Computed values

1. bixbyite In2O3, Er on In's site, C2-symmetric In site, charge +2, no free-carrier scattering, 1e20 defects/cm³, 300 K, relaxation-time approximation: PBEsol (partly with r2SCAN force constants) + T-matrix and Boltzmann transport (remark: the same calculation in r2SCAN missed its lab check on dopants that give free carriers; the defect's scattering is probably a little low) phonon frequency at 50% cumulative lattice thermal conductivity 1.2 THz, phonon mean free path at 50% cumulative thermal conductivity 150 nm
2. ZnTe in F-43m, P on Zn's site, charge +1, no free-carrier scattering, 1e20 defects/cm³, 300 K, relaxation-time approximation: PBEsol (partly with r2SCAN force constants) + T-matrix and Boltzmann transport (remark: the same calculation in r2SCAN missed its lab check on dopants that give free carriers; the defect's scattering is probably a little low; from a small supercell, whose images affect the defect strongly) phonon frequency at 50% cumulative lattice thermal conductivity 1.2 THz, phonon mean free path at 50% cumulative thermal conductivity 63 nm
3. β-Ga2O3 in C2/m, Na on Ga's site, octahedral Ga site, neutral, 1e20 defects/cm³, 300 K, relaxation-time approximation: HSE06 (partly with r2SCAN force constants) + T-matrix and Boltzmann transport (remark: the same calculation in r2SCAN missed its lab check; rough, as an atom is too loosely held to be harmonic) phonon frequency at 50% cumulative lattice thermal conductivity 2.4 THz, phonon mean free path at 50% cumulative thermal conductivity 26 nm
4. MgO, P interstitial (P(i)), defects of charge -1 at 1×10²⁰ cm⁻³, 300 K, single-mode relaxation time approximation, no scattering by free electrons or holes: r2SCAN + T-matrix and Boltzmann transport (remark: this method missed its lab check on dopants that give free carriers; the defect's scattering is probably a little low) phonon frequency at 50% cumulative lattice thermal conductivity 5.9 THz, phonon mean free path at 50% cumulative thermal conductivity 22 nm
5. zinc-blende Ge0.5Si0.5, substitutional Rh impurity at the Ge site (Rh(Ge)), ordered supercell, q = 0, 1 unpaired e⁻, 1×10²⁰ defects/cm³, 300 K, RTA solution of the BTE: HSE06 (partly with r2SCAN force constants) + T-matrix and Boltzmann transport (remark: the same calculation in r2SCAN missed its lab check; leaves out scattering by the defect's spin or reorientation; rough, as its electronic state depends on the k-points; the real, disordered material conducts heat much less well) phonon frequency at 50% cumulative lattice thermal conductivity 3.1 THz, phonon mean free path at 50% cumulative thermal conductivity 69 nm
6. GaN, Si interstitial (Si(i)), defects of charge +2 at 1×10²⁰ cm⁻³, 300 K, single-mode relaxation time approximation, no scattering by free electrons or holes: r2SCAN + T-matrix and Boltzmann transport (remark: this method missed its lab check on dopants that give free carriers; the defect's scattering is probably a little low; its structure depends on the supercell's size) phonon frequency at 50% cumulative lattice thermal conductivity 1.8 THz, phonon mean free path at 50% cumulative thermal conductivity 1300 nm
7. 4H-SiC, substitutional Cd impurity at the Si site (Cd(Si)), 4H phase, Si h site, +1 charge state with 3 unpaired electrons, 1×10²⁰ defects per cm³, without scattering by free carriers, at 300 K in the relaxation time approximation: PBEsol (partly with r2SCAN force constants) + T-matrix and Boltzmann transport (remark: the same calculation in r2SCAN missed its lab check on dopants that give free carriers; the defect's scattering is probably a little low; leaves out scattering by the defect's spin or reorientation; from a small supercell, whose images affect the defect strongly; sensitive to a small gap between the defect's levels) phonon frequency at 50% cumulative lattice thermal conductivity 2.7 THz, phonon mean free path at 50% cumulative thermal conductivity 240 nm